Calculated properties

1. tetragonal HfPt2Ni in No. 139: r²SCAN formation energy -0.91 eV/atom
2. Sc2AlSe in R3m: MS1 formation energy -0.91 eV/atom
3. trigonal ordered HfS0.2Se1.8 in No. 156: rVV10 formation energy -1.32 eV/atom
4. rhombohedral Ti8SiC3 in No. 166: LDA (remark: doubtful: it includes the strain energy of another functional's geometry) formation energy -0.47 eV/atom
5. trigonal Co3AuSn2 in No. 164, spins ferromagnetic: r²SCAN (remark: doubtful: it includes the strain energy of another functional's geometry) formation energy 0.20 eV/atom
6. orthorhombic HgZnSn2Sb4 in No. 39: r²SCAN formation energy -0.03 eV/atom
7. orthorhombic SnGaH5 in No. 71: optB88-vdW (remark: doubtful: it includes the strain energy of another functional's geometry) formation energy 0.26 eV/atom
8. triclinic ScGaAl2N4 in No. 1: GGA-PBEsol formation energy -1.26 eV/atom